Computed values

crystal	space group	case	method	result
RhPd<sub>2</sub>Au	#166	-	r2SCAN meta-GGA	states at Fermi level with spin-orbit coupling 0.96 per eV per atom
CsCr<sub>3</sub>S<sub>3</sub>	#176	-	r2SCAN meta-GGA	nearest neighbours (Cr–S) 2.40 Å; nearest neighbours (Cs–S) 3.63 Å
Ca<sub>3</sub>Fe<sub>2</sub>TiO<sub>8</sub>	#4	-	r2SCAN+U	bulk over shear modulus 2.19; longitudinal sound speed 7.80 km/s; transverse sound speed 4.16 km/s; mean sound speed 4.65 km/s; Debye temperature 604 K; minimum lattice thermal conductivity 1.7 W/(m K)
LaMgIr	P-62m	-	r2SCAN meta-GGA	unscreened plasma energy of free electrons 2.50 eV; least unscreened plasma energy over polarisations 2.36 eV; lowest plasmon 12.31 eV; sunlight absorbed by an opaque piece 41 %; daylight through a 10 nm film 23 %; width of hyperbolic range 0.00 eV
MgNiPt6	P4/mmm	-	r2SCAN meta-GGA	density 17.6 g/cm³
CaCoTeO<sub>5</sub>	#15	-	HSE06 hybrid DFT	sizes of the largest moments within atomic spheres (Co) 2.49 μB
CuScTeO<sub>6</sub>	#102	-	r2SCAN meta-GGA	energy above hull 54 meV/atom; cohesive energy 4.72 eV/atom; density 5.53 g/cm³; formation energy with spin-orbit coupling -1.686 eV/atom
LaAgAs	P63/mmc	-	r2SCAN meta-GGA	interband ε2 (0.5 eV) 8.0; interband ε2 (0.75 eV) 4.3; interband ε2 (1 eV) 8.2; interband ε2 (1.25 eV) 11; interband ε2 (1.5 eV) 16; interband ε2 (2 eV) 11
Sr<sub>2</sub>Rh<sub>4</sub>PtSn<sub>3</sub>	#115	-	r2SCAN meta-GGA	energy of formation -0.61 eV per atom
La<sub>3</sub>Cu<sub>2</sub>In	#123	-	r2SCAN meta-GGA	electrons per atom (filled shells, La 5d) 2.3; band centre from the Fermi level (filled shells, La 5d) -1.78 eV; electrons per atom (filled shells, La 4f) 0.2; band centre from the Fermi level (filled shells, La 4f) -1.28 eV; electrons per atom (filled shells, Cu 3d) 9.7; band centre from the Fermi level (filled shells, Cu 3d) -3.02 eV
Y<sub>4</sub>O(NO<sub>3</sub>)(OH)<sub>9</sub>	#4	-	HSE06 hybrid DFT	calculated band gap 5.28 eV
SrPdCuSb<sub>2</sub>	#129	121Sb Mössbauer spectroscopy	r2SCAN meta-GGA	mean isomer shift against InSb 0.34 mm/s
Ca<sub>3</sub>EuBi<sub>2</sub>O	#107	-	r2SCAN+rVV10	distance to the next valence band of its spin 0.00 eV
Mg<sub>2</sub>Rh	#189	-	r2SCAN meta-GGA	interband ε2 (3 eV) 12; interband ε2 (5 eV) 3.5
NaLi<sub>2</sub>CuH<sub>4</sub>	#121	-	r2SCAN meta-GGA	electron density of states mass 0.84 m_e; effective density of conduction states at 300 K 1.9e+19 per cm³; distance to the next conduction band 0.21 eV; hole mass 1.0 m_e; hole density of states mass 1.0 m_e; effective density of valence states at 300 K 2.6e+19 per cm³
Au6ZnSb	C2/m	121Sb Mössbauer spectrum	r2SCAN meta-GGA	isomer shift against InSb (Sb) -3.66 mm/s; quadrupole coupling (Sb) 2.60 mm/s; field gradient Vzz (Sb) -5.93 ×10²¹ V/m²; field gradient's asymmetry (Sb) 0.37
Li<sub>3</sub>Sc<sub>2</sub>PuTe<sub>6</sub>	#12	-	r2SCAN+rVV10	mean Bader charge (Li) 0.90 e; mean Bader charge (Sc) 1.71 e; mean Bader charge (Pu) 1.58 e; mean Bader charge (Te) -1.28 e
KPbScBr<sub>6</sub>	#163	-	HSE06 hybrid DFT	calculated least direct gap 4.30 eV; calculated band gap with spin-orbit coupling 3.94 eV; calculated least direct gap with spin-orbit coupling 3.94 eV
RbIO<sub>3</sub>	#160	-	r2SCAN meta-GGA	bulk modulus 26 GPa
LaNi<sub>4</sub>Al<sub>8</sub>	#139	-	r2SCAN meta-GGA	volume 14.7 Å³ per atom
Sr<sub>3</sub>Si<sub>4</sub>	#71	-	r2SCAN meta-GGA	interband ε2 (3 eV) 12; interband ε2 (5 eV) 8.1
Ca<sub>2</sub>Pt<sub>2</sub>Al<sub>3</sub>	#12	-	r2SCAN meta-GGA	interband ε2 (0.5 eV) 45; interband ε2 (0.75 eV) 32; interband ε2 (1 eV) 28; interband ε2 (1.25 eV) 24; interband ε2 (1.5 eV) 17; interband ε2 (2 eV) 12
NaScAt<sub>4</sub>	#10	-	r2SCAN+rVV10	hole mass (along b) 0.30 m_e; hole mass (along a) 2.1 m_e; hole mass (along c) 30 m_e
Pb<sub>4</sub>Gd<sub>3</sub>BiO<sub>14</sub>	#166	-	r2SCAN meta-GGA	magnetisation 0.26 T